Calculated properties

At the r²SCAN-D4//ωB97X-D3(BJ) level, the Cl⁻ + SiHFBr⁺ ion-pair channel of gas-phase SiHFClBr under electron impact (remark: not checked against measurements) shows a thermodynamic threshold energy at 0 K of 9.20 eV.

At the r²SCAN with HSE06 band edges level, silicon substituting for aluminum in CuAu-ordered Ga0.5Al0.5As in #115 (an ordered alloy, in the growth that favours it most, with chemical potentials relative to the elements of 0 eV for Si and -1 eV for Al) (remark: not checked against measurements) shows a formation energy (charge +1, Fermi level at VBM) of -0.59 eV, a formation energy (charge -1, Fermi level at VBM) of 3.39 eV and an energy of defect formation with the Fermi level at the gap centre of 0.33 eV.

At the r²SCAN+rVV10 level, the etch step (*C)2SiH2 + H(g) → (*C)SiH3 + *C• (H• breaking the Si-C back bond, from the Si side; once the site has reacted with 1 H2) on 4H-SiC(0001), with one H on each top Si atom (0.98 nm² cell) (remark: on the hexagonally stacked one of this polytype's two terraces; other bonds change too) shows a vibrational zero-point correction to the product energy with respect to the infinitely separated reactants of 0.20 eV.

At the PBEsol + Boltzmann transport with a constant relaxation time level, TiP-type ZrP (r2SCAN structure) (remark: the same calculation in r2SCAN missed its lab check on Hall coefficients for a constant mean free path) shows an ordinary RH (B ∥ a, B → 0, 295 K) of -15.3 ×10⁻¹⁰ m³/C, a 295 K low-field ordinary Hall coefficient (B along c, electrons negative, holes positive) of -6.93 ×10⁻¹⁰ m³/C and an orientationally averaged weak-field ordinary Hall coefficient at 295 K of -12.5 ×10⁻¹⁰ m³/C.

At the r²SCAN+rVV10//rev-vdW-DF2 level, B–Cl bond cleavage in adsorbed BCl on Ir(111), leaving B* and Cl* (remark: the same calculation in rev-vdW-DF2 missed its lab check) shows a forward barrier Ea,fwd, referenced to the adsorbed reactant of 1.20 eV.

At the GGA-PBEsol level, Sr2PbGe2 in #65 (r2SCAN structure, axes a < c < b) shows a ρ₀λ product along a (constant mean free path approximation) of 20.0 ×10⁻¹⁶ Ω m², a resistivity–mean free path product for transport along b, constant-λ approximation of 26.3 ×10⁻¹⁶ Ω m², a (ρ₀λ)_c, constant mean free path of 20.0 ×10⁻¹⁶ Ω m² and a resistivity scaling figure of merit ρλ (constant-λ approximation, from orientation-averaged σ) of 21.7 ×10⁻¹⁶ Ω m².

At the RPBE//rev-vdW-DF2 level, the reaction ZrI4* + H* → ZrI3* + HI* on Si-terminated ZrSi2(021) (axes c < a < b) (remark: the saddle is mainly another motion than the bond's breaking) shows an Ea relative to separately adsorbed reactants of 1.76 eV.

According to B3LYP-D4/C-PCM with 12 explicit outer waters, Al(C2H3O2)2(H2O)4⁺ (aq) (octahedral, singlet, ligand bound by 2 carboxyl O; ligand, in any protonation state: acetate) has an average Al–O(carboxyl) bond length of 1.888 Å, an average Al–OH₂ bond length of 1.926 Å, a number of solute–outer water hydrogen bonds with the solute as donor of 6 and a number of H-bonds accepted by the solute from the outer waters of 5.

At the HSE06//r²SCAN+rVV10 level, the reaction H(g) → H(surface) on (10-10)-oriented wurtzite ZnO with H adsorbed on its bare surface to an areal density of 8.9 nm⁻² (1.34 nm² cell) (remark: not checked against measurements) shows a mean reaction energy between zero coverage and this coverage of -2.58 eV.

According to r²SCAN+rVV10, (dimethylamino)trimethylsilane adsorbed on OH/NH-covered β-Si3N4(0001), with 6.0 OH nm⁻² and 6.0 NH nm⁻² (1.50 nm² cell) (remark: the slab has a lower form) has a shortest nitrogen–hydrogen distance, from the molecule to the surface of 1.51 Å and a q_Bader of the adsorbed molecule of 0.13 e.

At the r²SCAN+rVV10 level, rutile TiO2 with 2 Zr for Ti in 8 formula units (one quasi-random cell, stress-free, space group P1, the ideal rutile cell's axes a ≤ b) (remark: not checked against measurements; undoped rutile TiO2 comes out much too soft; includes local shifts around the defects) shows a mean Ti polar displacement along the a axis of 0.029 Å, an average polar displacement of Ti along b of 0.071 Å and a mean Ti polar displacement ⟨uc⟩ of 0.012 Å.

At the r²SCAN+rVV10 level, a vacancy of Mo beside an adatom of H in free-standing monolayer 2H-MoSe2 shows an equilibrium charge state at midgap of 0.00 e.

According to harmonic transition-state theory on optB88-vdW//rev-vdW-DF2, hydrogen loss from adsorbed Si3H8 (Si3H8* → SiH3SiH2SiH2* + H*) on the Si/Ti-terminated C54-TiSi2(131) slab with bulk axes a < b < c (remark: the same calculation in rev-vdW-DF2 missed its lab check on barriers; it probably has a faster way to split) has a log10 of the forward rate constant in s⁻¹ at 200 °C of 13.0, a log10 of the forward rate constant in s⁻¹ at 300 °C of 13.1, a log10 of the forward rate constant in s⁻¹ at 400 °C of 13.1 and a log10 of the reactive sticking coefficient at 300 °C of 0.0.

At the HSE06+rVV10 on r²SCAN+rVV10 geometries level, free-standing defect-free H-phase WSe2 monolayer with one Ru adatom, at 2% biaxial tensile strain (remark: not checked against measurements) shows a penetration barrier through the sheet from the most stable site of 0.59 eV.

At the HSE06//r²SCAN+rVV10 level, the reconstructed clean β-Ga2O3(010) surface after replacement of 0.7 O atoms per nm² with 2 Br each (1.37 nm² cell) (remark: a rebuilt layer, which a real surface needn't reach) shows a valence band edge of the top half of the slab, referenced to the vacuum level of -7.53 eV and a conduction band minimum of the slab's upper half relative to vacuum of -4.21 eV.

According to PBEsol (partly with r²SCAN force constants) + T-matrix, yttrium substituting for magnesium in rock-salt MgO (charge +1) (remark: not checked against measurements; the defect's scattering is probably a little low; a weak resonance can come from the cell's size) has a phonon frequency at the scattering resonance of 5.0 THz.

At the r²SCAN+rVV10 level, fluorinated α-Al2O3 (0001) surface with 15.3 bridging F/nm², after uptake of 5.8 HF/nm² (1.37 nm² cell) (remark: a rebuilt layer, which a real surface needn't reach; from a provisional projection) shows a mean back-bond ICOHP before the modification step for surface aluminum that takes up 1 added F (only bonds to fluorine and oxygen that remain intact) of -4.71 eV and a bond-averaged ICOHP after surface treatment for the surviving backbonds to F and O of a surface Al atom with 1 newly attached F of -5.08 eV.

According to r²SCAN, an In atom (with a share of the trapped electrons; neighbours O at 2.10, 2.18, 2.34 and 2.35 Å; nearest metal In at 3.03 Å; 3.65 Å from the defect) at interstitial H (charge -1; as a hydroxyl; nearest metals Ga at 2.4 Å, In at 2.8 Å, In at 2.8 Å, Ga at 2.9 Å and Zn at 2.9 Å) in low-density amorphous InGaZnO4 (5.53 g/cm³) (remark: a learned potential made the glass; it may ionize in a larger cell; metals trap two of the electrons, and in HSE06 such forms are almost never as stable as charge +1; includes a lasting rearrangement of the glass) has a gain ΔNs in sphere-integrated s-state occupation, referenced to the same atom in the defect-free system of 0.13.

According to RPBE, the asymmetric 48.2° grain boundary (5 -7 1)/(-1 -1 1) (Σ15) in fcc Rh (remark: not checked against measurements; a lower structure may exist) has a GB energy of 1.29 J m⁻².

According to r²SCAN, samarium-doped tetragonal ZrO2 (space group P42/nmc) with Sm on 18.8% of its cation sites and compensating vacancies on 4.69% of its O sites (stress-free, one quasi-random Zr26Sm6O61 cell) (remark: not checked against measurements; the tetragonal cell is distorted, and is tetragonal only on average; the cell is held, and may deform if free; nearer to cubic than to tetragonal) has a mean optical dielectric constant of 4.88.

At the transition-state theory on rev-vdW-DF2//r²SCAN+rVV10 level, the reaction [C2H2N3]* + Hf(NMe2)4 → NMe2* + [C2H2N3]Hf(NMe2)3 (Hf(NMe2)4 = tetrakis(dimethylamido)hafnium) at a full inhibitor layer of 1,2,4-triazole (bound by triazole + OH* → C2H2N3* + H2O; 3.4 per nm²) on amorphous SiO2 with 4.1×10¹⁴ OH/cm² (1.45 nm² cell, gas at 10 Pa) (remark: not checked against measurements; from a constrained structure, not a true saddle; one patch of a glass that a learned potential made; the slab has a lower form; with estimated vibrations) shows a log10 of the net rate per site in s⁻¹ at 150 °C, ignoring competing reactions of -5.3, a log10 of the net rate per site in s⁻¹ at 250 °C, ignoring competing reactions of -5.2 and a log10 of the net rate per site in s⁻¹ at 350 °C, ignoring competing reactions of -5.2.

According to HISS + one-dimensional multiphonon theory with HSE06 coupling, Ag on Hf's site in monoclinic HfO2 in P21/c (net spin 0 μB at charge +1 and 1 μB at charge 0) (remark: one charge is never the lowest (negative U); the carrier changes its orbital on the way; one vibration describes it poorly; the host also self-traps holes; such values missed their lab check badly, and real capture can be far faster) has a direct multiphonon hole capture cross-section at 300 K, charge state 0 of 4.9e-22 cm².

According to transition-state theory with Eckart tunneling on ωB97M-V//ωB97X-D3(BJ), WO2Cl2 + CH3OH → WO(CH3O)(OH)Cl2 (addition, gas phase) (remark: not checked against measurements; may be far slower at low pressure) has a log₁₀ of the rate coefficient in cm³ molecule⁻¹ s⁻¹ at 100 °C in the high-pressure limit of -19.5, a log₁₀ of the rate coefficient in cm³ molecule⁻¹ s⁻¹ at 200 °C in the high-pressure limit of -18.5, a log₁₀ of the rate coefficient in cm³ molecule⁻¹ s⁻¹ at 300 °C in the high-pressure limit of -17.8 and a log₁₀ of the rate coefficient in cm³ molecule⁻¹ s⁻¹ at 400 °C in the high-pressure limit of -17.3.

According to PBE0-D3(BJ)/SMD//B3LYP-D4, the aqueous cleavage of the Ge-O bond of GeH2(GeH3)-OH (a cluster model of germanium) by F⁻ (3 further explicit waters, etchant at 1 mol/L, associative path) (remark: this method missed its lab check; no saddle was found, so a constrained structure stands in for it) has a ΔG_TS1 relative to the sum of the isolated reactants (Ge–F bond making, T = 25 °C) of 66.8 kJ mol⁻¹ and a relative free energy of TS2 at 25 °C (Ge-O cleavage, separated reactants taken as zero) of 78.5 kJ mol⁻¹.